Computed values

Crystal; System; Method; Remark; Mean length of the Bi atom's bonds to the host (in the top atomic layer) [Å]
H/Si(001)-(2×1) surface; neutral Bi atom on Si's site, A_cell = 2.36 nm²; r2SCAN+rVV10; the dopant has lost some of that site's bonds; 2.68